| Formula | Symmetry | System | Theory | Remark | WF [eV] |
|---|---|---|---|---|---|
| Sr$_{2}$CaAu$_{2}$ | P4/mbm | (100) surface, thickness t = 12.1 Å | MS-PBEl | - | 2.54 |
| Rh$_{3}$Sn$_{4}$ | C2/m | (100) surface, thickness t = 12.5 Å | GGA-PBEsol | - | 4.31 |
| Ta$_{2}$Ge | I4/mcm | (101) surface, thickness t = 8.0 Å | r2SCAN+D3(BJ) | - | 4.01 |
| Co$_{5}$NiAl$_{6}$ | P2/m | (100) surface, thickness t = 18.0 Å | GGA-PBEsol | - | 4.90 |
| Zr$_{2}$WGe$_{2}$ | P4/mbm | (100) surface, thickness t = 10.2 Å | BLYP | - | 3.63 |
| ThNiSi | I41md | (110) surface, 5.7 Å film | r2SCAN+rVV10 | - | 3.55 |
| Y$_{4}$Ir$_{2}$Pd | R$\bar{3}$m | (10$\bar{1}$1) surface, thickness t = 8.2 Å | r2SCAN+D3(BJ)-ATM | - | 2.75 |
| Mo2ReS5Te | Cm, #8 | two-dimensional crystal, 1 monolayer | vdW-DF-C09 | doubtful | 4.79 |
| MgAg$_{5}$Ga$_{6}$ | C2/m | (010) surface, thickness t = 13.2 Å | r²SCAN | - | 4.37 |
| CaMgAl | P$\bar{6}$2m | (10$\bar{1}$0) surface, thickness t = 6.8 Å | WC | - | 2.19 |
| Mg$_{5}$Ni | P4/mmm | (101) surface, thickness t = 9.0 Å | TASK | - | 3.20 |
| ordered Hf$_{0.5}$Zr$_{0.5}$TaSi | - | (100)-oriented film, ~8 Å thick, outermost Ta replaced by Ti | r²SCAN | - | 4.01 |